First-principles data

KHf2S4 (Pmmn)
functional: r2SCAN meta-GGA
energy of formation: -1.83 eV/atom

monoclinic In2GeTe6 (C2/c, no. 15)
functional: r2SCAN+rVV10
density: 5.23 g/cm³
energy above competing phases: 119 meV/atom
cohesive energy: 2.86 eV/atom

monoclinic CaNdNiTaO6 (Pc, no. 7), (010)-oriented surface, against: GaAs
functional: HSE06, as a correction to r2SCAN+U
remark: 4f levels left out
ionisation energy by HSE06: 7.26 eV
electron affinity by HSE06: 2.14 eV

trigonal CsSc4SnO2Te2 (P-3m1, no. 164), (01-11)-oriented surface
functional: r2SCAN meta-GGA
surface energy: 0.13 J/m2